Computed values

1. 5-layer stack of WS2 in AbA CaC AcA BaB AbA stacking, registry given bottom first, anions in caps: HSE06 on r2SCAN+rVV10 geometries (remark: not checked against measurements) CB edge position (K point) vs. top vacuum level -3.803 eV, wavefunction weight on layer 1 from the bottom at the conduction band edge E_c 0.00 %, wavefunction weight on layer 2 from the bottom at the conduction band edge E_c 0.00 %, wavefunction weight on layer 3 from the bottom at the conduction band edge E_c 0.00 %, wavefunction weight on layer 4 from the bottom at the conduction band edge E_c 100 %, wavefunction weight on layer 5 from the bottom at the conduction band edge E_c 0.00 %
2. 5-layer stack of BN in Ab Ca Ac Ca Ab stacking, registry given bottom first, anions in caps: rev-vdW-DF2 with spin-orbit coupling (remark: not checked against measurements) CB edge position (M point) vs. top vacuum level -1.652 eV, wavefunction weight on layer 1 from the bottom at the conduction band edge E_c 7 %, wavefunction weight on layer 2 from the bottom at the conduction band edge E_c 24 %, wavefunction weight on layer 3 from the bottom at the conduction band edge E_c 38 %, wavefunction weight on layer 4 from the bottom at the conduction band edge E_c 24 %, wavefunction weight on layer 5 from the bottom at the conduction band edge E_c 7 %